{"formula": "In₅GaAs₄N₂", "sg": "P1, #1", "xc": "DFT (r2SCAN)", "remark": "doubtful: it includes the strain energy of another functional's geometry", "enthalpy of mixing ΔH_mix from the Cm end members In₅GaAs₆ and In₅GaN₆ [meV/atom]": 91.86}